Calculated properties

Formula, Space group, System, Theory, Remark, Result
4H-carborundum, -, "substitutional fluorine on the carbon site paired with substitutional phosphorus on the silicon site (F_C–P_Si), 4H polytype, charge +1, spin 1/2, on the hexagonal site of Si and the quasi-cubic site of C, about C1 symmetry, nucleus: F with 2 Si at 1.77 Å, part of the defect, 2.58 Å from the atom with the most spin", PBEsol on HSE06 geometries, -, spin density integrated over the atom's Voronoi cell 0.060 electrons
elemental silicon, -, "substitutional germanium paired with a native silicon interstitial (Ge_Si–Siᵢ), charge +1, spin 1/2, about Cs symmetry, nucleus: Ge with 4 Si at 2.39 to 2.43 Å, part of the defect, 3.09 Å from the atom with the most spin", HSE06, this charge is never the stable one, spin density integrated over the atom's Voronoi cell 0.016 electrons; s-projected spin magnetization within the atom's PAW sphere 0.003 electrons; spin-up minus spin-down p occupation in the atom's PAW sphere 0.003 electrons; Nd↑ − Nd↓ in the atom's PAW sphere 0.002 electrons
zinc-blende Si₀.₅Ge₀.₅, -, "substitutional boron on the silicon site paired with a silicon-site vacancy (B_Si–V_Si), an ordered alloy, charge 0, spin 1/2, about Cs symmetry, nucleus: Ge with 4 Si at 2.40 to 2.41 Å, 4.0 Å from the atom with the most spin, mean of 2 alike", PBEsol on HSE06 geometries, -, spin density integrated over the atom's Voronoi cell 0.030 electrons
β-trisilicon tetranitride, -, "substitutional carbon on the nitrogen site paired with a nitrogen-site vacancy (C_N–V_N), charge +1, spin 1/2, on the N site with 3 Si at a mean 1.74 Å and the N site with 3 Si at a mean 1.74 Å, about C1 symmetry, nucleus: Si with 3 N at 1.73 to 1.75 Å and 1 C at 1.85 Å, 1.85 Å from the atom with the most spin", HSE06, this charge is never the stable one, spin density integrated over the atom's Voronoi cell 0.013 electrons; s-projected spin magnetization within the atom's PAW sphere -0.004 electrons; spin-up minus spin-down p occupation in the atom's PAW sphere -0.006 electrons; Nd↑ − Nd↓ in the atom's PAW sphere 0.008 electrons
hexagonal La2O3, P-3m1, "vacancy of La next to a vacancy of O, charge -2, spin 1/2, on the O site with 4 La at a mean 2.39 Å, about Cs symmetry, nucleus: La with 7 O at 2.37 to 2.73 Å, 6.17 Å from the atom with the most spin", HSE06, -, spin density integrated over the atom's Voronoi cell 0.017 electrons; spin-up minus spin-down p occupation in the atom's PAW sphere 0.001 electrons; Nd↑ − Nd↓ in the atom's PAW sphere 0.003 electrons; f-orbital spin population in the atom's PAW sphere 0.002 electrons
monoclinic hafnium dioxide, "P2₁/c, monoclinic", "substitutional carbon on the oxygen site paired with interstitial fluorine (C_O–Fᵢ), charge 0, spin 1/2, on the O site with 3 Hf at a mean 2.08 Å, about C1 symmetry, nucleus: Hf with 7 O at 2.04 to 2.22 Å, 3.29 Å from the atom with the most spin", r2SCAN on HSE06 geometries, "a lower, rearranged state exists", spin density integrated over the atom's Voronoi cell 0.013 electrons
indium(III) phosphide, -, "substitutional oxygen on the phosphorus site (O_P), charge 0, spin 1/2, about Td symmetry, nucleus: P with 4 In at 2.56 Å, 7.23 Å from the atom with the most spin, mean of 12 alike, the lower in isotropic coupling's size of 2 such", DD-PBE0 on HSE06 geometries, -, spin density integrated over the atom's Voronoi cell 0.001 electrons
alpha-quartz silicon dioxide, "P3₂21, trigonal", "substitutional magnesium on the silicon site paired with substitutional phosphorus on the silicon site (Mg_Si–P_Si), charge 0, spin 1/2, about C1 symmetry, nucleus: Si with 4 O at 1.60 to 1.65 Å, 1.65 Å from the atom with the most spin", r2SCAN on HSE06 geometries, "HSE06, which gave the structure, may spread the hole too far", spin density integrated over the atom's Voronoi cell -0.006 electrons